compound	functional	stretched Mo-N bond length in the TS geometry (bond breaking) [Å]	abs(ν_imag) at the TS, rigid slab [cm^-1]	transition-state net Bader charge of the adsorbate [e]	ZPE difference between transition state and initial state [eV]
the reaction Mo(NH3)(CO)3* → Mo(CO)3* + NH3* on Mo/N-terminated β-Mo2N(001)	rev-vdW-DF2	2.71	159	-1.68	-0.06